| formula | symmetry | method | remark | highest phonon wavenumber at q = 0 (without LO–TO splitting) [cm⁻¹] |
|---|---|---|---|---|
| BiSbTe₂S | P2/m | r²SCAN+D3(BJ) | without LO-TO splitting | 213 |